{"formula": "orthorhombic La3AuAg3", "sg": "Imm2, no. 44", "case": "(100) slab, 9.3 Å thick film", "xc": "r2SCAN+SOC", "work function φ [eV]": 3.12}
{"formula": "tetragonal Zr4CN3", "sg": "P4/mmm, no. 123", "case": "(110) slab, 9.2 Å thick film", "xc": "PBEsol", "work function φ [eV]": 2.49}
{"formula": "Ti5WRu6", "case": "(001) film, about 13 Å thick ({110} on the underlying cubic axes), with Al for the outermost Ru", "xc": "HSE06", "remark": "doubtful: this k-mesh is coarse for a metal", "work function φ [eV]": 4.58}
{"formula": "orthorhombic WRh", "sg": "Pmma, no. 51", "case": "(100) slab, 8.8 Å thick film", "xc": "r2SCAN", "work function φ [eV]": 4.85}